At the MS0 level, SiC2P4 in Pn-3m shows a formation enthalpy of 1.7 eV atom⁻¹.

According to DFT (r2SCAN), NaAlPH in P6_3mc (under 5 GPa) has an a-axis lattice constant of 3.790 Å, a lattice parameter c of 10.06 Å, a density of 2.176 g cm⁻³, a mean NN distance of 1.974 Å, a min. P–1NN distance of 2.321 Å and a longest P bond length in the first coordination shell of 2.321 Å.

At the DFT (r2SCAN) level, NH4I in Imm2 (constrained to the NH4At lattice) shows a lowest optical-branch frequency at the BZ center (negative for an imaginary mode) of -106.9 cm-1, a ⟨ε∞⟩ of 2.678 and a mean long-wavelength refractive index of 1.636. Experiment gives unstrained NH4I (phase not stated) a refractive index of 1.7031 (at 589 nm, cubic).

According to HSE12s, CrSi in P213 has a lowest optical-branch frequency at the BZ center (negative for an imaginary mode) of -206.2 cm-1.

At the DFT (LDA) level, K2SrMgBi2 in P-4m2 (remark: without LO-TO splitting) shows a highest Γ-point phonon frequency of 190 cm-1.

At the r2SCAN+rVV10 level, Fr2RbK3H6 in Cm shows an atomic volume of 26 Å³/atom.

At the DFT (r2SCAN) level, vacancy-ordered double perovskite Rb2WCl6 in Fm-3m shows a near-Fermi-level density of states (DOS, window half-width ≈ 0.2 eV) of 1.285 states/eV per atom.

According to hybrid DFT (HSE06), Ru2CuPtO8 in Immm has an atomic volume of 10 Å³/atom.

At the DFT (PBEsol) level, CaFeOS in Cmc2_1 shows a highest Gamma-point phonon wavenumber of the calculated cell of 572.0 cm-1 and a maximum atom-resolved spin moment of 2.579 μ_B.

According to PET-OMAD-S (machine-learned potential), CaZn2Al in R-3m has a formation enthalpy of -0.2 eV atom⁻¹.

According to HSE12s, Zr2CrAu in Fm-3m (on the lattice of Zr2MoAu) (remark: doubtful) has a lowest optical-branch frequency at the BZ center (negative for an imaginary mode) of 82.08 cm-1.

At the DFT (r2SCAN) level, LuNbSe4 in P2/c shows a hole effective mass (harmonic mean over directions) of 0.314 m_e and a highest Gamma-point phonon wavenumber of the calculated cell of 280.3 cm-1.

According to DFT (PBEsol), Ca3GeO in Imma (ε_biax = +2.25% in the (001) plane) has a strain energy of 8.717 meV/atom and a ⟨σ∥⟩ (tension positive) of 2.929 GPa.

At the MACE-MPA-0 (machine-learned potential) level, ZnCdHfO4 in Amm2 shows a formation enthalpy of -2.2 eV atom⁻¹.

According to rVV10, In3GaSe2S2 in R3m (+2% biaxial strain in the (0001) plane) has an atomic volume of 28 Å³/atom.

At the hybrid DFT (HSE06) level, MgAgBr3 in R-3 shows a calculated VBM–CBM gap of 3.9 eV.